DFT results

ScGe2TaO6 in Fm-3m, at 4.5 GPa; r²SCAN; lattice constant a 7.952 Å; volumetric mass density 6.171 g/cm^3; mean distance to the closest neighbouring atom 2.131 Å; shortest O–X distance (X in the first shell) 1.952 Å; longest center-to-vertex distance in the O coordination polyhedron 2.024 Å; relative volume change -2.399 %
BaSrZr2O6 in P4/mmm, tetragonal, at 12 GPa; LDA; CBM effective mass 0.45 m_e
NbRh3 in Pm-3m, cubic; r²SCAN; electronic density of states near the Fermi level (within about 0.2 eV) 0.526 states/eV per atom; average electron speed at the Fermi level 5.549 10⁵ m/s; polycrystalline shear modulus in the Voigt-Reuss-Hill approximation 157.9 GPa; E_Hill 397.3 GPa; C11 430.4 GPa; C12 195.7 GPa
Ta2PbSi in Pmn21; PBE; volume 19.9 A^3/atom